Calculated properties

Compound  Symmetry  System  Method  Remark  Result
cubic Y2O3  Ia-3  H interstitial defect paired with a H interstitial defect (H_i–H_i), charge 0, C1 symmetry, local vibrational mode: the 3rd highest of 6  r2SCAN meta-GGA  the structure may be metastable in r2SCAN  harmonic isotopic wavenumber shift for H → D substitution at both H sites of the defect -322.1 cm^-1; harmonic isotopic frequency ratio ω_H/ωD (D substituted at both H sites of the defect) 1.394
bixbyite In2O3  Ia-3  native O interstitial paired with Zr substituting for In (O_i–Zr_In), charge -1, C1 symmetry, local vibrational mode: the highest of 5  r2SCAN meta-GGA  its lab check passed, but had no case like this  Δω_harm (¹⁶O → ¹⁸O at the defect O) -12.1 cm^-1; harmonic ¹⁶O → ¹⁸O isotope shift for an O atom 2.50 Å from the defect O atom -10.3 cm^-1
GaN  -  Ca substituting for Ga paired with B substituting for Ga (Ca_Ga–B_Ga), charge 0, Cs symmetry, local vibrational mode: the 9th highest of 9, in a phonon gap  r2SCAN meta-GGA  its lab check passed, but had no case like this  Δω_harm (¹¹B→¹⁰B at defect B) 3.8 cm^-1
AlAs  -  Si substituting for Al paired with O substituting for As (Si_Al–O_As), charge 0, C3v symmetry, local vibrational mode: the 3rd highest of 8, 2-fold degenerate, in a phonon gap  r2SCAN meta-GGA  its lab check passed, but had no case like this; less sure, as it changed much with one k-point  change in harmonic wavenumber when the defect's silicon-28 atom is replaced by silicon-30 -4.2 cm^-1
ZnO  -  S substituting for O paired with N substituting for O (S_O–N_O), charge -1, C1 symmetry, local vibrational mode: the 3rd highest of 4  r2SCAN meta-GGA  its lab check passed, but had no case like this  ν_harm(¹⁵N) − ν_harm(¹⁴N) for isotopic substitution of the defect N -17.0 cm^-1
rhombohedral LaAlO3  R-3c  N on O's site next to a vacancy of Al, charge +2, C1 symmetry, local vibrational mode: the 2nd highest of 3 found about its light atoms, an asymmetric O-N-O stretch  r2SCAN meta-GGA  its lab check passed, but had no case like this  ν_harm(¹⁵N) − ν_harm(¹⁴N) for isotopic substitution of the defect N -24.9 cm^-1; harmonic wavenumber shift Δν for ¹⁸O-for-¹⁶O substitution at one oxygen atom 1.27 Å from the defect's nitrogen -19.8 cm^-1
4H-SiC  P63mc  Mg on Si's site next to Ti on Si's site, 4H polytype, charge -1, C1 symmetry, local vibrational mode: the 4th highest of 4, mostly of atoms other than the defect's Mg, in a phonon gap  r2SCAN meta-GGA  its lab check passed, but had no case like this  harmonic wavenumber shift Δν̃ of the ²⁶Mg-labelled defect relative to the ²⁴Mg defect -0.6 cm^-1
2H-MoS2  P6_3/mmc  H interstitial defect paired with Ti substituting for Mo (H_i–Ti_Mo), 2H polytype, at the measured lattice, charge -1, Cs symmetry, local vibrational mode: the highest of 3, mainly a stretch of S-H  r2SCAN meta-GGA  the structure may be metastable in r2SCAN  H→D isotope shift of the defect's harmonic vibrational frequency -714.2 cm^-1; harmonic H/D frequency ratio with the defect's H replaced by D 1.393; harmonic isotope shift for ³²S → ³⁴S at an S atom 1.35 Å from the defect's H -2.2 cm^-1
MgO  Fm-3m  Li on Mg's site next to interstitial H, charge 0, Cs symmetry, local vibrational mode: the highest of 2, mainly a stretch of O-H  r2SCAN meta-GGA  rough, as the stretch pulls hard on its neighbours  H→D isotope shift of the defect's harmonic vibrational frequency -951.0 cm^-1; harmonic H/D frequency ratio with the defect's H replaced by D 1.373; harmonic wavenumber shift Δν for ¹⁸O-for-¹⁶O substitution at one oxygen atom 0.97 Å from the defect's hydrogen -11.7 cm^-1
ferroelectric orthorhombic HfO2  -  Si substituting for Hf paired with C substituting for O (Si_Hf–C_O), charge +4, at a 4-fold site of O, C1 symmetry, local vibrational mode: the highest of 5, mainly a stretch of O-C  r2SCAN meta-GGA  its lab check passed, but had no case like this  ¹²C→¹³C isotope shift of the harmonic frequency for the defect's C atom -35.9 cm^-1; change in harmonic wavenumber when the defect's silicon-28 atom is replaced by silicon-30 -1.0 cm^-1; harmonic wavenumber shift Δν for ¹⁸O-for-¹⁶O substitution at one oxygen atom 1.28 Å from the defect's carbon -21.8 cm^-1
AlN  -  Si substituting for Al paired with B substituting for Al (Si_Al–B_Al), charge 0, C1 symmetry, local vibrational mode: the 2nd highest of 3, mostly of atoms other than the defect's B and Si, in a phonon gap  r2SCAN meta-GGA  its lab check passed, but had no case like this  Δω_harm (¹¹B→¹⁰B at defect B) 1.4 cm^-1
argutite (GeO2)  -  N substituting for O paired with F substituting for O (N_O–F_O), charge 0, C2v symmetry, local vibrational mode: the 2nd highest of 2  r2SCAN meta-GGA  its lab check passed, but had no case like this; may lie within the host's longitudinal optical band  ν_harm(¹⁵N) − ν_harm(¹⁴N) for isotopic substitution of the defect N -23.4 cm^-1
GaP  -  Si substituting for Ga paired with Cd substituting for Ga (Si_Ga–Cd_Ga), charge 0, Cs symmetry, local vibrational mode: the highest of 3, mainly a stretch of P-Si  r2SCAN meta-GGA  -  change in harmonic wavenumber when the defect's silicon-28 atom is replaced by silicon-30 -9.0 cm^-1